Computed values

| crystal | symmetry | functional | result |
|---|---|---|---|
| Al4Ir3Fe | No. 139 | r2SCAN meta-GGA | states at the Fermi level per eV per atom of its element (Fe 3d) 0.41; states at the Fermi level per eV per atom of its element (Ir 5d) 0.14; states at the Fermi level per eV per atom of its element (Al 3p) 0.077 |
| Ca2Pt4Ge3P | P-4m2 | r2SCAN meta-GGA | nearest neighbours (Pt–Ge) 2.46 Å; nearest neighbours (Pt–P) 2.46 Å; nearest neighbours (Ca–Ge) 3.21 Å |
| C16H14N4O3S | No. 2 | r²SCAN+rVV10 | electrons per atom (filled shells, C 2p) 2.7; band centre from the valence band top (filled shells, C 2p) -5.36 eV; electrons per atom (filled shells, H 1s) 0.7; band centre from the valence band top (filled shells, H 1s) -6.27 eV; electrons per atom (filled shells, O 2p) 4.3; band centre from the valence band top (filled shells, O 2p) -4.43 eV |
| CuBi2CaBa2F14 | No. 15 | r²SCAN+U | volume 15.6 Å³/atom |